DFT results

A Hf atom (bonded to 5 O at 1.96 to 2.29 Å, 1 H at 2.07 Å and 1 N at 2.29 Å; bonded to the added H; 2.5 Å into the monoclinic HfO2(010) from the electrode's outer plane) at interstitial H (1.7 Å into the monoclinic HfO2(010) from the electrode's outer plane) in a stack of monoclinic HfO2(010) between TiN(001) electrodes was studied in r²SCAN ΔSCF (remark: atoms' shifts narrowly missed their lab check; one small model of the interface; the stack has a lower, rebuilt form; includes a wider rearrangement of the stack; atoms move off their sites; a final state screened by an electron from the metal, up to 1 eV under the poorly screened one; the oxide's binding energies are probably too high), where its EB^F(Hf 4f, solid) − EB^V(Hf 4f, HfF4 gas) equals -8.39 eV.